When MnPd4Sc5 (P4/mmm) (AFM, alternating (100) planes) is calculated with DFT (PBEsol), the average volume per atom is 17.0 A^3/atom.
When AlCo2Ta (Fm-3m) (under biaxial strain of +2% in the (110) plane) is calculated with DFT (PBEsol), the average volume per atom is 13.1 A^3/atom.
We ran r2SCAN meta-GGA on As2Bi6Sc3Y5 (R-3m) and found that its average volume per atom is 28.4 A^3/atom.
We ran DFT (PBEsol) on ordered Hf0.5Zr0.5In0.5Al0.5 (P4mm) and found that its average volume per atom is 19.8 A^3/atom.